formula & space group & system & theory & remark & surface energy γ [J/m2] \\
\hline
PdTaTiHf & P4mm, No. 99 & (110) surface, 6.8-Å-thick slab & hybrid DFT (HSE06) & doubtful: it includes the strain energy of another functional's geometry & 2.13 \\
InAuZr & F$\bar{4}$3m, No. 216 & (110) surface, 15.9-Å-thick slab & optB88-vdW & doubtful: it includes the strain energy of another functional's geometry & 1.80 \\